{"formula": "hexagonal ScCuIn", "sg": "P6₃/mmc", "case": "V_Cu⁰, 36-atom supercell", "xc": "r²SCAN+SOC", "average DOS within approximately ±0.4 eV of the Fermi level [states/eV per atom]": 0.651}
{"formula": "orthorhombic SrIrSiGe₂", "sg": "Fmm2", "xc": "rMS-RPBEl", "computed bandgap [eV]": 0.00}
{"formula": "monoclinic AlInSe₂", "sg": "Cm", "xc": "vdW-DF2", "Voigt–Reuss–Hill shear modulus [GPa]": 11.97, "E_VRH [GPa]": 30.43, "excess enthalpy over a mechanical mixture of R3m InSe and R3m AlSe [meV per atom]": -12.88, "polycrystalline Poisson's ratio ν (Hill average)": 0.272}
{"formula": "(001) orthorhombic Zr₂ZnN surface", "sg": "Cmcm", "case": "thickness t = 6.6 Å", "xc": "DFT-PBEsol", "specific surface energy [J/m2]": 1.79}